{"compound": "F1 O4 Rb1 S1", "space_group": "P-1", "system": "point defect Cl_O (site 4 of 4), on 1 of 16 sublattice sites", "method": "r2SCAN", "net spin magnetisation per cell [Bohr magnetons]": 1, "largest single-site spin moment (m_max) [Bohr magnetons]": 0.510}